DFT results

[HSE06+D3(BJ)] monoclinic ordered Sr0.5Ca0.5Zn2P2 [C2/m, monoclinic]: calculated band gap = 1.49 eV
[LDA] anosovite-type tantalum(V) nitride(0 0 1) slab, 5.2 Å film: calculated band gap = 0.75 eV
[HSE06@PBE] trigonal Al2GaSb3(11-20) slab [P3m1, trigonal], 8.8 Å film: calculated band gap = 1.29 eV
[PBE0@PBE] trigonal ordered In0.5Ga0.5S [P-3m1, trigonal], free-standing 2D crystal, 4 layers: calculated band gap = 2.66 eV
[PBEsol] hexagonal CdPb(11-20) slab [P-6m2, hexagonal], 8.5 Å film: calculated band gap = 0.00 eV
[revPBE+D3] rhombohedral ordered In0.5Al0.5As0.5Sb0.5 [R3m, rhombohedral]: calculated band gap = 0.00 eV
[PBEsol] trigonal AuInTe2(11-20) slab [P3m1, trigonal], 4.5 Å film: calculated band gap = 1.42 eV
[LDA] monoclinic HfS2Se2Sn [P2/m, monoclinic], free-standing 2D crystal, 4 layers: calculated band gap = 0.00 eV